Calculated properties

Mg2Zn4Se3S2Te (space group P1) | r2SCAN+SOC | volume: 23.7 Å³/atom
Ca3AgAl3Sn2 (space group P-62m) | WC | formation energy: -0.49 eV/atom
AuMgBi (space group P3m1) | DFT-PBEsol | bulk modulus: 48 GPa
MgAg2Zn (space group P4/mmm) | HISS+SOC | density of states within about 0.2 eV of the Fermi level: 0.214 states/eV per atom
AgScGa (space group P63/mmc) | DFT-HSE06 | formation energy: -0.36 eV/atom
HfTaSi (space group Fmmm) | DFT-r2SCAN | phonon-limited resistivity at 300 K: 28.1 μΩ cm
Y2CuAgC (space group P4/mmm) | DFT-HSE06 | bulk modulus: 92 GPa
SrZn3Ag2 (space group P6/mmm) | DFT-PBEsol | volume: 19.0 Å³/atom
Y2ScIn3Se6 (space group C2/m) | DFT-PBEsol (remark: doubtful: it relaxed to a cell whose proportions differ from the given one's by over 8%) | longitudinal speed of sound in a polycrystal: 3.784 km/s | transverse speed of sound in a polycrystal: 2.177 km/s | elastic Debye temperature: 242.5 K
Rb3TlCl4 (space group I4/mmm) | DD-RSH-CAM | calculated band gap: 6.53 eV
LiGaC (space group F-43m) | DFT-PBEsol | static dielectric constant: 14.9
CdNbIr2 (space group P4/mmm) | BEEF-vdW | bulk modulus: 162 GPa
BClBrI (space group P21/m) | rVV10 | hole mass (harmonic mean over directions): 2.122 m_e | shear modulus (Hill average): 3.58 GPa | Young's modulus (Hill average): 9.48 GPa | Poisson's ratio (Hill average): 0.326
Sc6CoO12 (space group R-3) | DFT-HSE06 | volume: 11.0 Å³/atom
Al3BP3As (space group Pmm2), +1.5% biaxial strain in the (001) plane | optB86b-vdW | energy relative to the unstrained cell: 3.760 meV/atom | mean in-plane stress, positive in tension: 2.119 GPa
Mg2Nb2Se7 (space group C2/m) | DFT-HSE06 | calculated smallest direct gap: 0.904 eV
Zr8Pd (space group I4/mmm) | HISS | calculated band gap: 0.00 eV
MgAl2Se4 (space group P-42m) | DFT (LDA) (remark: doubtful: it includes the strain energy of another functional's geometry) | formation energy: -0.94 eV/atom
Pt5Al3 (space group Cmmm) | DFT-PBEsol | volume: 14.4 Å³/atom
In3GaSe2S2 (space group R3m) | r2SCAN+D3(BJ)-ATM | mean electron effective mass: 0.15 m_e
Ag2HgPbS2Te2 (space group Fmm2) | DFT-HSE06 | formation energy: -0.16 eV/atom
CsLiMgS2 (space group C2/m) | DFT-PBEsol | static dielectric constant: 8.4
CsLiSO4 (space group F-43m) | DFT-r2SCAN (remark: doubtful) | hole mass (harmonic mean over directions): 2.889 m_e
half-Heusler MgAuSn (space group F-43m) | DFT (LDA) | formation energy: -0.51 eV/atom